clean Ir(111), reaction aniline → C6H6N* + H* (by C-H scission), 1.02 nm² slab cell, gas phase at 10 Pa by transition-state theory on rev-vdW-DF2//r2SCAN+rVV10 (remark: this method missed its lab check on sticking probabilities; with estimated vibrations) -> log10 of the surface reaction rate constant relative to the adsorbed state, k in s⁻¹, T = 250 °C 3.0
hydrogenated amorphous silicon carbide (SiC:H) with 42% H (modelled as Si40C44H60), reaction Si-C + HF → Si-F + H-C of one molecule with one Si-C bond, at one 1.9 Å bond picked for a low transition state, with the attacked Si bonded to 4 C, and the leaving C to 4 Si at angles of 86°, 121° and 122° to the bond by PBE0-D3(BJ) on r2SCAN+rVV10 geometries (remark: the glass is a bond-switching model) -> calculated E_g(Γ) before the molecule arrives 4.32 eV, calculated zone-center band gap of the supercell with the intact molecule next to the reaction site 4.32 eV, calculated E_g (Γ point, TS) 4.30 eV, calculated zone-centre energy gap of the cell at the product geometry 4.21 eV
ZnO(0001) (wurtzite, hydroxylated, bridging OH 5.6/nm²), band of the rock of CH3 bonded to Si (the highest in wavenumber of 3 such; 3 modes per cell) at the reacting site after the step O-H* + SiMe3(NMe2) → O-SiMe3* + HNMe2, cell area 1.1 nm² by r2SCAN+rVV10 (remark: such values missed their lab check in r2SCAN+rVV10; the slab has an unscreened polarization field; the product may have lower forms) -> intensity-weighted average harmonic wavenumber 837 cm^-1, harmonic freq. (deuterated, H → D) 717 cm^-1
wurtzite GaN (No. 186), As replacing N, minimum-energy configuration at every charge state by hybrid DFT (HSE06) (remark: not checked against measurements) -> minimum principal component of the elastic dipole tensor for q = 0 (positive = expansive) 21.1 eV, P_2 (q = 0), elastic dipole tensor eigenvalue with P_1 ≤ P_2 ≤ P_3 (positive for expansion) 21.1 eV, elastic dipole tensor, max. principal value (q = 0, > 0 for expansion) 22.1 eV
sinoite (Si2N2O), pair made of H in an interstitial position and P replacing Si, charge +1, spin 1/2, about C1 symmetry, nucleus: P with 1 O at 1.55 Å and 3 N at 1.64 Å, part of the defect, 3.09 Å from the atom with the most spin by hybrid DFT (HSE06) (remark: this charge is never the stable one; the isotropic part lacks core polarization) -> smallest-magnitude principal value of the ³¹P hyperfine tensor -0.59 MHz, median-magnitude eigenvalue of A(³¹P) -0.88 MHz, ³¹P HFC A_zz (principal value of largest magnitude) 2.84 MHz
gas-phase electron-impact dissociative ionization e + CrOF3 → CrF3⁺ + O + 2e by ωB97M-V//ωB97X-D3(BJ) (remark: not checked against measurements; unsure, as CCSD(T) disagrees) -> thermochemical threshold at 0 K 14.85 eV
monoclinic (P21/c) ZrO2 with Sc on 6.25% of the cation sites and compensating vacancies on 1.56% of the O sites, clamped to the polar phase's (111) plane at +1% biaxial strain, in its own lowest orientation, one quasi-random Zr30Sc2O63 cell by DFT (r2SCAN) (remark: not checked against measurements) -> shortest lattice parameter of the pseudocubic cell 4.970 angstrom, b_pc (a_pc ≤ b_pc ≤ c_pc) 5.124 angstrom, longest pseudocubic lattice constant 5.327 angstrom
non-crystalline In–Ga–Zn oxide with [In]:[Ga]:[Zn] = 10:1:1, In atom (bonded to 5 O; 2.81 Å from the defect) at interstitial H (charge -1; as a hydroxyl; nearest metals In at 2.6 Å, In at 2.6 Å, In at 2.8 Å, In at 2.9 Å and In at 3.0 Å) by DFT (r2SCAN) (remark: not checked against measurements; a learned potential made the glass; it may ionize in a larger cell; metals trap two of the electrons, and in HSE06 such forms are almost never as stable as charge +1; includes a lasting rearrangement of the glass; without the cell's charged background, about 0.2 eV higher per unit of positive charge; with the core hole its sign may differ) -> initial-state indium 1s core-electron binding energy minus its mean value in the film without defects 0.09 eV, defect-induced initial-state shift in the In 1s binding energy of the same atom -0.07 eV
bare AlN(10-10), W atom (in F4W; bonded to 4 F, and to 2 N of the surface) of reacted WF6 (split into F4W (on Al and N) and 2 × F (on Al)), coverage 1.08 per nm² by HSE06 ΔSCF on r2SCAN+rVV10 geometries (remark: its lab check passed, but had no case like this; its calibration, in a metal, may not carry over; other products may be lower; less sure, as electrons probably drifted into a level that the hole pulls down; less sure for a transition metal in a compound) -> binding energy E_b of the tungsten 4f7/2 level with respect to the vacuum level of the surface without adsorbates (calibrated to one measured line) 40.61 eV
one H sitting in an O vacancy of amorphous In-Zn oxide having In:Zn = 1:1, q = -1, H–Zn = 1.66 and 1.81 Å, nearest O at 2.36 Å from H by DFT (r2SCAN) (remark: a learned potential made the glass; this method's wavenumbers just missed their lab check) -> ω_max of H (harmonic) 1508 cm^-1, q_Bader(H) -0.43 e
non-crystalline In–Ga–Zn oxide with [In]:[Ga]:[Zn] = 1:1:2, O atom (bonded to 1 Ga and 3 Zn; 3.00 Å from the defect) at interstitial H (charge -1; as a hydroxyl; nearest metals Zn at 2.5 Å, In at 2.6 Å, Zn at 2.6 Å, Zn at 2.9 Å and Zn at 3.0 Å) by HSE06 on r2SCAN geometries (remark: such values missed their lab check; a learned potential made the glass; it may ionize in a larger cell; metals trap two of the electrons, and in HSE06 such forms are almost never as stable as charge +1; includes a lasting rearrangement of the glass) -> nuclear quadrupole coupling constant C_Q of ¹⁷O -1.03 MHz
tetragonal (P42/nmc) ZrO2:Er with Er at a cation-site fraction of 6.25% and compensating V_O at an O-site fraction of 1.56%, polar-phase (001) in-plane lattice, ε_∥ = -2%, this phase in its lowest-energy epitaxial orientation, single quasirandom Zr30Er2O63 supercell by DFT (r2SCAN) (remark: the same calculation in r2SCAN+rVV10 missed its lab check) -> mean static dielectric constant at fixed strain 37.5, ε_⊥ at constant strain (4-fold axis in-plane) 48.9, lowest principal clamped static permittivity ε^S 20.5, intermediate principal static dielectric constant at constant strain 42.1, highest principal static relative permittivity at constant strain 49.9
freestanding (001)-oriented ZrO2 thin film 6 cation layers thick, cut from the ferroelectric orthorhombic Pca2_1 phase, bare surfaces, in-plane lattice vectors optimized, as-cleaved areas, polar c-axis, faces assigned from the as-cleaved polarization by r2SCAN on r2SCAN+rVV10 geometries (remark: not checked against measurements; the film left that phase as it relaxed, and what it became depends on the search) -> slab energy in excess of the bulk crystal divided by the total area of both surfaces 0.943 J/m^2, excess energy over the monoclinic bulk crystal (space group P21/c) 311.8 meV per cation, vacuum level of the positively polarized surface relative to the negatively polarized surface 0.01 eV
non-crystalline In–Ga–Zn oxide with [In]:[Ga]:[Zn] = 5:1:3, O atom (bonded to 2 In and 2 Zn at 1.98 to 2.17 Å) (the lower in coupling of 2 such), defect-free quenched configuration #1 by LAK on r2SCAN geometries (remark: such values missed their lab check; a learned potential made the glass) -> nuclear quadrupole coupling constant C_Q of ¹⁷O -2.53 MHz
amorphous GaZnO_x (Ga/Zn = 1/5), O atom (bonded to 1 Ga and 2 Zn; 3.85 Å from the defect) at interstitial H (charge +1; as a hydroxyl; nearest metals Ga at 2.3 Å, Zn at 2.6 Å, Ga at 2.7 Å, Zn at 2.9 Å and Zn at 3.1 Å) by LAK on r2SCAN geometries (remark: such values missed their lab check; a learned potential made the glass) -> nuclear quadrupole coupling constant C_Q of ¹⁷O 5.19 MHz
low-density a-InGaZnO4 (5.53 g/cm³) with interstitial O, charge 0, as a peroxide ion, with O bonded to Zn at 1.98 Å, In at 2.17 Å, and O bonded to Ga at 1.99 Å, Zn at 2.05 Å, In at 2.57 Å by DFT (r2SCAN) (remark: a learned potential made the glass) -> r(O–O) 1.485 angstrom, maximum harmonic wavenumber ν̃_max of the defect atoms, host held fixed 881 cm^-1, mean Bader charge on those oxygen atoms -0.73 e